DFT results

In2Mg (space group No. 155)
functional: r2SCAN+rVV10
remark: doubtful: it includes the strain energy of another functional's geometry
formation energy: -0.1 eV/atom

IrKS2 (space group No. 194)
functional: PET-OMAD-S (machine-learned potential)
formation energy: -0.8 eV/atom

In2ScSbTe6 (space group No. 6)
functional: DFT-r2SCAN
remark: doubtful: it includes the strain energy of another functional's geometry
formation energy: -0.6 eV/atom

PtRhTa (space group No. 44)
functional: r2SCAN+SOC
formation energy: -0.6 eV/atom